| formula | system | method | remark | result |
|---|---|---|---|---|
| amorphous SiO₂ surface bearing 4.1 OH groups per nm² | reaction O-H* + WF6 → O-WF5* + HF at a full inhibitor layer of bis(dimethylamino)dimethylsilane (bound by SiMe2(NMe2)2 + H* → SiC4H12N* + C2H7N; 2.1 per nm²), less one molecule per cell,, 1.45 nm² periodic slab, gas held at 10 Pa | transition-state theory on rev-vdW-DF2//r2SCAN+rVV10 | not checked against measurements; one patch of a glass that a learned potential made; the reference layer relaxed to a lower form; the slab has a lower form; with estimated vibrations | common logarithm of the net per-site reaction rate in s⁻¹ at 250 °C, competition from other reactions ignored -8.3; common logarithm of the net per-site reaction rate in s⁻¹ at 400 °C, competition from other reactions ignored -6.6; common logarithm of the net per-site reaction rate in s⁻¹ at 550 °C, competition from other reactions ignored -5.5 |
| bare Ru(0001) surface | reaction SiMe3(NHSiMe3) → SiMe3* + NHSiMe3* (SiMe3(NHSiMe3) = hexamethyldisilazane), 1.01 nm² periodic slab, gas held at 10 Pa | transition-state theory on r2SCAN+rVV10 | this method missed its lab check on sticking probabilities; crowded by its periodic images; from a constrained structure, not a true saddle; the product can fall back, so it assumes a further step that takes 1 s; with estimated vibrations | common logarithm of the net per-site reaction rate in s⁻¹ at 150 °C, competition from other reactions ignored 4.3; common logarithm of the net per-site reaction rate in s⁻¹ at 250 °C, competition from other reactions ignored 4.1; common logarithm of the net per-site reaction rate in s⁻¹ at 350 °C, competition from other reactions ignored 1.8; common logarithm of the net per-site reaction rate in s⁻¹ at 450 °C, competition from other reactions ignored -0.5 |
| amorphous HfO₂ surface bearing 6.7 OH groups per nm² | reaction OH* + CF3COOH → O2CCF3* + H2O, 1.19 nm² periodic slab, gas held at 10 Pa | transition-state theory on optB88-vdW//r2SCAN+rVV10 | r2SCAN+rVV10 missed its lab check on sticking probabilities; an upper limit; no saddle was found; one patch of a glass that a learned potential made; with estimated vibrations | common logarithm of the net per-site reaction rate in s⁻¹ at 150 °C, competition from other reactions ignored 4.4; common logarithm of the net per-site reaction rate in s⁻¹ at 250 °C, competition from other reactions ignored 4.3; common logarithm of the net per-site reaction rate in s⁻¹ at 350 °C, competition from other reactions ignored 4.3; common logarithm of the net per-site reaction rate in s⁻¹ at 450 °C, competition from other reactions ignored 4.3 |
| β-Si₃N₄(0001) surface with OH and NH densities of 6.0 and 6.0 nm⁻², respectively | reaction O-H* + RuCpEt(CO)2 → O-RuEt(CO)2* + CpH (RuCpEt(CO)2 = dicarbonyl(cyclopentadienyl)(ethyl)ruthenium), 1.50 nm² periodic slab, gas held at 10 Pa | transition-state theory on HSE06-D3(BJ)//r2SCAN+rVV10 | r2SCAN+rVV10 missed its lab check on sticking probabilities; the slab has a lower form; with estimated vibrations | common logarithm of the net per-site reaction rate in s⁻¹ at 150 °C, competition from other reactions ignored -12.9; common logarithm of the net per-site reaction rate in s⁻¹ at 250 °C, competition from other reactions ignored -10.5; common logarithm of the net per-site reaction rate in s⁻¹ at 350 °C, competition from other reactions ignored -8.9; common logarithm of the net per-site reaction rate in s⁻¹ at 450 °C, competition from other reactions ignored -7.8 |
| bare W(110) | reaction HfCl4 → HfCl3* + Cl* at a full inhibitor layer of diethyl sulfide (bound by Et2S → C2H5S* + C2H5*; 2.7 per nm²), 1.48 nm² cell, gas at 10 Pa | transition-state theory on r2SCAN+rVV10 | not checked against measurements; from a constrained structure, not a true saddle; the product can fall back, so it assumes a further step that takes 1 s; the top may be a constrained point on the way into the layer; with estimated vibrations | common logarithm of the net per-site reaction rate in s⁻¹ at 150 °C, competition from other reactions ignored -3.6; common logarithm of the net per-site reaction rate in s⁻¹ at 250 °C, competition from other reactions ignored -4.7; common logarithm of the net per-site reaction rate in s⁻¹ at 350 °C, competition from other reactions ignored -6.2 |
| amorphous Al₂O₃ surface bearing 7.2 OH groups per nm² | reaction O-H* + SiMe2(nOct)(NMe2) → O-SiMe2(nOct)* + HNMe2 (SiMe2(nOct)(NMe2) = (dimethylamino)dimethyl(octyl)silane), 2.22 nm² periodic slab, gas held at 10 Pa | transition-state theory on HSE06-D3(BJ)//r2SCAN+rVV10 | r2SCAN+rVV10 missed its lab check on sticking probabilities; a lower path may exist; crowded by its periodic images; one patch of a glass that a learned potential made; the slab has a lower form | common logarithm of the net per-site reaction rate in s⁻¹ at 150 °C, competition from other reactions ignored -0.9; common logarithm of the net per-site reaction rate in s⁻¹ at 250 °C, competition from other reactions ignored -0.9; common logarithm of the net per-site reaction rate in s⁻¹ at 350 °C, competition from other reactions ignored -1.7; common logarithm of the net per-site reaction rate in s⁻¹ at 450 °C, competition from other reactions ignored -2.2 |